DFT-LDA predicts that the (10-10) surface of Mg2ZnO3 in P-3m1 (7.7 Å film) has a work function φ of 4.27 eV.

GGA-PBEsol gives a Si dopant on an Al site in InAlS3 in R-3 (on 1 of 6 sublattice sites) a ΔE_sub of 2.22 eV.